Q: What does the study of a defect (r²SCAN+rVV10, against HSE06's band edges) give for the Niᵢ defect in cinnabar (HgS)?
A: The defect formation energy E_f (E_F at midgap, most favorable chemical potentials) is 1.31 eV and the formation energy of the interstitial with the Fermi level at midgap, referenced to the pure element is 0.77 eV.

Q: What does r²SCAN give for the (10-1) surface of NbSi15B8P8 (C2)?
A: The surface energy γ is 1.65 J/m^2.

Q: What does r²SCAN give for Sr2YOsO6 (P21/c)?
A: The formation energy per atom is -2.75 eV per atom.

Q: What does r²SCAN give for Ir₃S₈ (R3̄)?
A: The bulk modulus is 124 GPa.